| compound | case | theory | remark | result |
|---|---|---|---|---|
| TiI4 adsorbed on amorphous HfO2 with 6.7 OH per nm² | coverage 0.84 per nm², intact | r2SCAN+rVV10 | one small patch, and a learned potential made the glass | total Bader charge summed over the adsorbate atoms, net of nuclear charge -0.11 e; shift in the local vacuum level above the surface upon adsorption 1.30 eV |
| CO adsorbed on Al/Ni-terminated NiAl(110) precovered with 4.3 CO per nm² | lateral cell area: 0.94 nm² | rev-vdW-DF2 | - | q_Bader(ads) -0.25 e; adsorption-induced work function shift Δφ 0.08 eV; highest harmonic wavenumber of the adsorbate 1986 cm-1 |
| MoCl₅ adsorbed on W(110)-(2×1)-O with 0.5 ML O in threefold hollows | non-dissociative adsorption, θ = 0.88 nm⁻² | r2SCAN+rVV10 | at best metastable, as a reacted form is lower in r2SCAN+rVV10 | total Bader charge summed over the adsorbate atoms, net of nuclear charge -0.66 e; ΔWF on adsorption 0.40 eV; absolute net spin population of the adsorbate from Hirshfeld analysis 2.01 μ_B |
| Rh(111) with adsorbed CH₃C(C)CH₂ | - | rev-vdW-DF2 | - | q_Bader(ads) -0.33 e; ΔWF on adsorption, 1.01 nm² per adsorbate -0.56 eV; highest harmonic wavenumber of the adsorbate 3015 cm-1 |
| Al(CH₃)₂ adsorbate on the Al termination of θ-CuAl₂(001) with an existing adlayer of 6.8 CH₃ per nm² | lateral cell area: 1.46 nm² | rev-vdW-DF2 | the surface itself rearranges; the layer rearranges into a higher form than its reference, and a lower one may exist | q_Bader(ads) 0.14 e; adsorption-induced work function shift Δφ -0.12 eV; highest harmonic wavenumber of the adsorbate 3046 cm-1 |
| atomic H adsorbed on Mo(110) precovered with 6.2 Br per nm² | 1.12 nm² cell | rev-vdW-DF2 | - | q_Bader(ads) -0.42 e; adsorption-induced work function shift Δφ 0.01 eV; highest harmonic wavenumber of the adsorbate 1212 cm-1 |
| Ru(tmm) adsorbed on Al-terminated RuAl(100) | tmm: trimethylenemethane | rev-vdW-DF2 | - | q_Bader(ads) -1.61 e; ΔWF on adsorption, 1.07 nm² per adsorbate 0.32 eV; highest harmonic wavenumber of the adsorbate 3112 cm-1 |
| trisilylamine adsorbed on 4H-SiC(0001), with one OH on each top Si atom | non-dissociative adsorption, θ = 1.02 nm⁻² | r2SCAN+rVV10 | an idealized termination | total Bader charge summed over the adsorbate atoms, net of nuclear charge 0.03 e; shift in the local vacuum level above the surface upon adsorption 0.05 eV |
| CH3CH2C adsorbed on Ni-terminated δ-Ni2Si(100) (axes b < a < c) | - | rev-vdW-DF2 | - | q_Bader(ads) -0.92 e; ΔWF on adsorption, 1.05 nm² per adsorbate -0.56 eV; highest harmonic wavenumber of the adsorbate 3020 cm-1 |
| SiFI adsorbed on Si-terminated ZrSi2(021) (axes c < a < b) | - | rev-vdW-DF2 | - | q_Bader(ads) -0.22 e; ΔWF on adsorption, 0.92 nm² per adsorbate 0.15 eV; highest harmonic wavenumber of the adsorbate 795 cm-1 |
| F₂ adsorbed on β-Si₃N₄(0001) carrying 6.0 F atoms and 6.0 NH groups per square nanometre | non-dissociative adsorption, θ = 0.67 nm⁻² | r2SCAN+rVV10 | at best metastable, as a reacted form is lower in r2SCAN+rVV10 | total Bader charge summed over the adsorbate atoms, net of nuclear charge -0.01 e; shift in the local vacuum level above the surface upon adsorption -0.02 eV |
| MeCHO adsorbed on hydroxylated α-Al2O3(0001), with 15.3 bridging OH per nm² | non-dissociative adsorption, θ = 0.73 nm⁻² | r2SCAN+rVV10 | - | total Bader charge summed over the adsorbate atoms, net of nuclear charge -0.02 e; shift in the local vacuum level above the surface upon adsorption -0.01 eV |
| CF₄/NH-terminated TiN(111), NH filling the next N layer | non-dissociative adsorption, θ = 1.08 nm⁻² | r2SCAN+rVV10 | an idealized termination | total Bader charge summed over the adsorbate atoms, net of nuclear charge -0.02 e; ΔWF on adsorption -0.02 eV |
| AlMe2Cl adsorbed on Si(111) with one F on each top Si atom | non-dissociative adsorption, θ = 0.87 nm⁻² | r2SCAN+rVV10 | an idealized termination; at best metastable, as a reacted form is lower in r2SCAN+rVV10; some Bader basins are ill defined | total Bader charge summed over the adsorbate atoms, net of nuclear charge 0.10 e |
| phenol adsorbed on Ru(0001), with a quarter layer of O in hcp hollows (2×2) | coverage 0.99 per nm², intact | r2SCAN+rVV10 | - | total Bader charge summed over the adsorbate atoms, net of nuclear charge -0.07 e; ΔWF on adsorption -0.99 eV |
| SiHCl₃ on hydroxylated anatase TiO₂(001) with 4.7 terminal OH per nm² | non-dissociative adsorption, θ = 0.78 nm⁻² | r2SCAN+rVV10 | distant slab atoms move, so it may depend on the cell's size; the real surface's reconstruction is left out | total Bader charge summed over the adsorbate atoms, net of nuclear charge 0.15 e; shift in the local vacuum level above the surface upon adsorption 0.09 eV |